{"formula": "3C-silicon carbide", "case": "H interstitial defect (H_i)", "xc": "hybrid DFT (HSE06)", "nearest-neighbor H-C distance (charge state +1) [angstrom]": 1.11, "nearest-neighbor H-Si distance (charge state -1) [angstrom]": 1.82}